First-principles data

crystal	case	functional	remark	log₁₀[k_∞(100 °C)/(cm³ molec⁻¹ s⁻¹)]	log₁₀[k_∞(200 °C)/(cm³ molec⁻¹ s⁻¹)]	log₁₀[k_∞(300 °C)/(cm³ molec⁻¹ s⁻¹)]	log₁₀[k_∞(400 °C)/(cm³ molec⁻¹ s⁻¹)]
gas-phase abstraction Pt(MeCp)(CH3)3 + H → Pt(MeCp)(CH2)(CH3)2 + H2	-	transition-state theory with Eckart tunneling on PBE0-D3(BJ)//ωB97X-D3(BJ)	not checked against measurements	-13.3	-12.8	-12.5	-12.2
the gas-phase reaction Al(CH3)3 + cyclo[NHSiH2NHSiH2] → Al(NHSiH2NHSiH2CH3)(CH3)2	second reactant: a molecular model of a silazane ring of two Si; surface modeled: silicon nitride	transition-state theory with Eckart tunneling on r2SCAN-D4//ωB97X-D3(BJ)	not checked against measurements; a structure keeps a stray imaginary mode; overstated, as the saddle lies below the reactants	-10.9	-11.8	-12.4	-12.8